r²SCAN+rVV10 predicts that K₂PdH₅ (potassium palladium hydride) (P4/mmm) has a density of 2.57 g/cm³, an energy above competing phases of 24 meV/atom, a cohesive energy of 2.54 eV/atom and a states at Fermi level of 0.09 per eV per atom.